DFT results

(110)-oriented W2PtPd3 surface (Pmm2), 4.5 Å thick film / r²SCAN / surface energy: 2.01 J/m²
La2Ni4Sb2CN (C2/m) / GGA-PBEsol / formation energy: -0.53 eV per atom
LaScIn (P4/nmm), point defect Zn_In, 1 out of 8 / LDA (remark: doubtful: it includes the strain energy of another functional's geometry) / substitution energy: 0.70 eV
TaNb2Ge6 (C222) / MACE-MPA-0 (machine-learned potential) / volume: 16.3 Å³ per atom
Na3AsS4 (Pmn21) / LDA (remark: doubtful: it includes the strain energy of another functional's geometry) / formation energy: -0.76 eV per atom
BaW4O12 (Im-3m) / BEEF-vdW (remark: doubtful: the k-mesh, or the interpolation on it, may be too coarse) / density of states within about 0.4 eV of the Fermi level: 0.170 states/eV per atom
(100)-oriented WMo2Al8 surface (C2/m), 4.5 Å thick film / HSE (remark: doubtful: it includes the strain energy of another functional's geometry) / surface energy: 2.31 J/m²
Hf4ZrS10 (C2/m), 2D slab, number of layers: 1 / LDA / calculated smallest direct gap: 1.095 eV
Ga5AlP3Sb3 (Pmm2), neutral point defect V_P (site 3 of 3), simulation box of 24 atoms / r2SCAN+D4 (remark: doubtful) / net spin moment of the cell: 0.500 μB / largest spin moment on one atom: 0.051 μB
(001)-oriented Pd3Ni2 surface (C2/c), 8.6 Å thick film / r²SCAN / surface energy: 1.55 J/m²
Pt12HfIn7 (P3m1), well-separated dopants / r2SCAN-L (remark: doubtful: it includes the strain energy of another functional's geometry) / interaction energy of the pair (negative for attraction): -0.323 eV
(010)-oriented HfNb2P surface (Cmcm), 4.9 Å thick film / GGA-PBEsol (remark: doubtful) / density of states within about 0.2 eV of the Fermi level: 1.060 states/eV per atom